r2SCAN meta-GGA run on tetragonal Fe6Al2N [P4/mmm, #123] (remark: doubtful: it includes the strain energy of another functional's geometry) finished: formation energy per atom = -0.08 eV per atom
HSE06 hybrid DFT run on MnNiSeS [Pmm2], 1 + 1 superlattice (remark: doubtful: it includes the strain energy of another functional's geometry) finished: formation energy per atom = 0.08 eV per atom
DFT (PBEsol) run on rhombohedral CdHgC2N4 [R-3m, #166], (2+2) SL finished: formation energy per atom = 0.28 eV per atom
r2SCAN meta-GGA run on monoclinic MgZnC3 [P2/c, #13], (2+2) SL finished: formation energy per atom = 0.26 eV per atom
optPBE-vdW run on Sc4AuCuAgCd [R3m], 1 + 1 superlattice finished: formation energy per atom = -0.43 eV per atom
RPA@r2SCAN run on B2 MgLi [Pm-3m, #221] finished: formation energy per atom = -0.06 eV per atom
r2SCAN+rVV10 run on V2CoIrNi2Si6 [Pc], 2 + 2 superlattice finished: formation energy per atom = -0.45 eV per atom
DFT (PBEsol) run on cubic Cu3FeS4 [P-43m, #215] finished: formation energy per atom = -0.31 eV per atom
RPA@r2SCAN run on cubic IrAl2 [Fm-3m, #225] finished: formation energy per atom = -0.71 eV per atom
RPA@r2SCAN run on tetragonal WMoRu2 [P4/mmm, #123] finished: formation energy per atom = 0.09 eV per atom
DFT (PBEsol) run on orthorhombic Rh6CoNi [Pmma, #51], (2+2) SL finished: formation energy per atom = 0.06 eV per atom
WC run on RhPt2AlGa [Cmmm], 1 + 1 superlattice (remark: doubtful: it includes the strain energy of another functional's geometry) finished: formation energy per atom = -0.71 eV per atom